Ba2IrO4 in I4/mmm, +0.5% biaxial strain in the (110) plane | r²SCAN | density of states within about 0.2 eV of the Fermi level: 0.507 states/eV per atom | energy relative to the unstrained cell: 0.519 meV/atom | mean in-plane stress, positive in tension: 1.050 GPa
TaIr3 in P63/mmc | optB88-vdW | density of states within about 0.2 eV of the Fermi level: 0.393 states/eV per atom
Ta2Se in P4/nmm, uniaxial strain ∥ [110]: -2.4% | r2SCAN+D3(BJ) | density of states within about 0.2 eV of the Fermi level: 0.610 states/eV per atom | energy relative to the unstrained cell: 9.643 meV/atom | uniaxial stress, positive in tension: -6.697 GPa
NbZrCN in R3m | HSE06 | density of states within about 0.2 eV of the Fermi level: 0.268 states/eV per atom | mean Fermi velocity: 7.916 10⁵ m/s
Nb2Pt in I4/mcm, biaxially strained by +0.8% in the (001) plane | WC | density of states within about 0.2 eV of the Fermi level: 0.963 states/eV per atom
VPt5 in Cmmm, fixed TiPt5 cell | MS-B86bl | density of states within about 0.2 eV of the Fermi level: 1.103 states/eV per atom | spin polarisation near the Fermi level: 26.54 % | largest spin moment on one atom: 1.323 μB
SiSn in Cm, at 3 GPa | WC | density of states within about 0.2 eV of the Fermi level: 0.073 states/eV per atom
Nb2S5 in C2/m | vdW-DF3-opt2 | density of states within about 0.2 eV of the Fermi level: 0.107 states/eV per atom
TaPt8 in I4/mmm, uniaxial strain ∥ [100]: +0.8% | r2SCAN+D3(BJ)-ATM | density of states within about 0.2 eV of the Fermi level: 0.819 states/eV per atom | energy relative to the unstrained cell: 0.647 meV/atom | uniaxial stress, positive in tension: 1.741 GPa
Ca2Pd4SiGeP2 in Amm2 | vdW-DF-cx | density of states within about 0.2 eV of the Fermi level: 0.421 states/eV per atom
ZrMoSe3Te in P3m1, biaxially strained by +0.5% in the (0001) plane | LDA | density of states within about 0.2 eV of the Fermi level: 0.401 states/eV per atom | energy relative to the unstrained cell: 0.239 meV/atom | mean in-plane stress, positive in tension: 0.609 GPa
YZrGe in P4/nmm | r2SCAN+SOC | density of states within about 0.2 eV of the Fermi level: 0.702 states/eV per atom
MgRhCuGa in Pmmm | r2SCAN+SOC | density of states within about 0.2 eV of the Fermi level: 0.435 states/eV per atom | mean Fermi velocity: 5.803 10⁵ m/s
ordered InP0.25Sb0.75 in P3m1 | TASK | density of states within about 0.2 eV of the Fermi level: 0.023 states/eV per atom
Ag2ZnSiS2Te2 in Fmm2 | vdW-DF-cx | density of states within about 0.2 eV of the Fermi level: 0.049 states/eV per atom
V6Sn2O in P-3m1, fixed Ti6Sn2O cell | HSE06 | density of states within about 0.2 eV of the Fermi level: 0.462 states/eV per atom
Zr6HfAl in P-6m2 | r²SCAN | density of states within about 0.2 eV of the Fermi level: 0.733 states/eV per atom
Mg4Pt3AuGa2 in C2, biaxially strained by +1% in the (001) plane | r2SCAN+SOC | density of states within about 0.2 eV of the Fermi level: 0.291 states/eV per atom | energy relative to the unstrained cell: 2.054 meV/atom | mean in-plane stress, positive in tension: 1.771 GPa
Nb4Cr in R-3m | LDA | density of states within about 0.2 eV of the Fermi level: 1.145 states/eV per atom
InGaSbP in P4/nmm | r²SCAN (remark: doubtful) | density of states within about 0.2 eV of the Fermi level: 0.335 states/eV per atom
SrRu2S4O2 in C2 | AM05 | density of states within about 0.2 eV of the Fermi level: 0.508 states/eV per atom
Mo5RuRhAl in Pmm2 | HISS (remark: doubtful) | density of states within about 0.2 eV of the Fermi level: 0.291 states/eV per atom
Au5Cd in P-62m | PBEsol | density of states within about 0.2 eV of the Fermi level: 0.278 states/eV per atom | shear modulus (Hill average): 30.50 GPa | Young's modulus (Hill average): 85.91 GPa | elastic constant C11: 201.4 GPa | elastic constant C12: 142.4 GPa | elastic constant C13: 125.2 GPa
ZrNb3C4 in I4/mmm | r²SCAN | density of states within about 0.2 eV of the Fermi level: 0.323 states/eV per atom
Hf2AlSi2 in Immm | PBEsol | density of states within about 0.2 eV of the Fermi level: 0.402 states/eV per atom | shear modulus (Hill average): 86.83 GPa | Young's modulus (Hill average): 217.6 GPa | Drude plasma energy (mean over directions): 4.365 eV | resistivity times mean free path, ρλ (mean over directions): 15.42 10⁻¹⁶ Ω m² | Poisson's ratio (Hill average): 0.253
Ir2PtNiAl2 in P4mm | BEEF-vdW | density of states within about 0.2 eV of the Fermi level: 0.755 states/eV per atom | shear modulus (Hill average): 90.42 GPa | Young's modulus (Hill average): 237.1 GPa | elastic constant C11: 305.4 GPa | elastic constant C12: 146.4 GPa | elastic constant C13: 177.9 GPa
TiHf2CN2 in I4mm, on the lattice of TiNb2CN2 | TM | density of states within about 0.2 eV of the Fermi level: 0.286 states/eV per atom
NiPtGe in F-43m | PBEsol | density of states within about 0.2 eV of the Fermi level: 0.564 states/eV per atom | mean Fermi velocity: 5.166 10⁵ m/s
HfTiWPd in P4mm, fixed HfTiNbPd cell | SOGGA11 | density of states within about 0.2 eV of the Fermi level: 0.731 states/eV per atom | mean Fermi velocity: 3.868 10⁵ m/s
IrPtAl2 in Cmmm | r2SCAN+SOC | density of states within about 0.2 eV of the Fermi level: 0.225 states/eV per atom | mean Fermi velocity: 9.197 10⁵ m/s
CaLaPdZn2 in Imm2, -1.2% biaxial strain in the (100) plane | AM05 | density of states within about 0.2 eV of the Fermi level: 0.675 states/eV per atom
CdY2Ag in P4/mmm, fixed MgY2Ag cell | HSE06 | density of states within about 0.2 eV of the Fermi level: 0.635 states/eV per atom | mean Fermi velocity: 4.902 10⁵ m/s